DFT results

The reaction Zr* + 4 F* + 2 Al(CH3)3(g) → Zr vacancy + ZrF2(CH3)2(g) + 2 AlF(CH3)2(g) at a top Zr atom (originally bonded to 6 F) on (100)-oriented β-ZrF₄ surface (cell area 1.54 nm²) was studied in rev-vdW-DF2//r2SCAN+rVV10 (remark: r2SCAN+rVV10 missed its lab check on which materials etch), where its ΔE_overall per atom removed equals 3.13 eV.
The reaction Al* + 3 F* + HBr(g) → Al vacancy + AlF2Br(g) + HF(g) at a top Al atom (originally bonded to 3 O and 3 F) on fluorinated α-Al2O3(0001), with 15.3 F per nm² (1.37 nm² cell) was studied in ωB97M-V//r2SCAN+rVV10 (remark: r2SCAN+rVV10 missed its lab check on which materials etch), where its ΔE_overall per atom removed equals 4.88 eV.